When Pt3Zn3SnSb (space group Pmm2) is calculated with GGA-PBE, the lattice constant a is 4.880 angstrom, the lattice parameter b is 6.144 angstrom, the c is 4.654 angstrom, the crystallographic density D<sub>x</sub> is 12.16 g/cm3 and the ⟨d<sub>NN</sub>⟩ is 2.682 angstrom.
We ran GGA-PBEsol on C<sub>2</sub>NbTa (space group P4/mmm) (remark: without LO-TO splitting) and found that its maximum zone-center phonon frequency (no LO-TO splitting) is 611 cm^-1.